Q: What does DFT-LDA give for SnGeTi2O8 (space group P3) (at 6 GPa)?
A: The hole eff. mass (directional harmonic avg.) is 2.623 m₀.

Task: estimate the DFT-LDA result for La2Sc2Si3 (space group P-6m2).
Answer: ΔH_f -0.31 eV atom⁻¹

Q: What does SevenNet-l3i5 (machine-learned potential) give for KMoS2 (space group P-1) (+2% [100] uniaxial strain) (remark: doubtful)?
A: The E_strained − E_unstrained is 1.564 meV per atom and the σ_uniaxial (tensile > 0) is 0.876 GPa.

Task: estimate the rSCAN result for Nb3WO8 (space group Cmmm) (at 6 GPa).
Answer: D(E) averaged from about 0.4 eV below to about 0.4 eV above E_F 0.406 states/eV per atom

Q: What does PBE+D3(BJ) give for SbB3N4 (space group Pmm2)?
A: The V/N is 13.1 Å^3/atom.

Q: What does GFN1-xTB (tight binding) give for In2Ga3AlN6 (space group P3m1) (-1.6% isotropic strain within the (11-20) plane)?
A: The E_strained − E_unstrained is 3.868 meV per atom and the average in-plane normal stress (+ tensile, − compressive) is -2.761 GPa.

Task: estimate the PBE+U result for CuNiCrF6 (space group P321).
Answer: V/N 11.9 Å^3/atom

Task: estimate the DFT (PBEsol) result for a nanosheet of MoSeTe (uniaxially strained in-plane by +1.5%, normal to a shortest lattice vector) (remark: doubtful).
Answer: hole eff. mass (directional harmonic avg.) 0.796 m₀

Task: estimate the DFT (PBE) result for ordered Si0.5Ge0.25Sn0.25 (space group R3m).
Answer: D(E) averaged from about 0.2 eV below to about 0.2 eV above E_F 0.059 states/eV per atom

Q: What does DFT (PBEsol) give for ordered In0.5Al0.5Sb (space group R3m)?
A: The B_0 is 48 GPa.

Task: estimate the HSE06@PBE result for Zn2GeSiN4 (space group Pc).
Answer: computed lowest direct bandgap 4.113 eV

Task: estimate the GLLB-SC result for Hf2ZrTiO8 (space group Pm) (-0.8% isotropic strain within the (001) plane).
Answer: computed lowest direct bandgap 5.140 eV

Q: What does DFT (PBE) give for FeBrCl (space group P4/nmm)?
A: The magnetic moment is 1.33 μB/atom.

Q: What does WC give for Mg2TiMnO6 (space group P4/mmm) (remark: not the ground state; doubtful: it includes the strain energy of another functional's geometry)?
A: The ΔH_f is -2.40 eV atom⁻¹.

Q: What does DFT (PBE) give for ZrSc5N6 (space group C2/m)?
A: The ΔH_f is -1.93 eV atom⁻¹.

Task: estimate the r²SCAN+rVV10 result for SiC (space group P3m1).
Answer: D(E) averaged from about 0.2 eV below to about 0.2 eV above E_F 0.162 states/eV per atom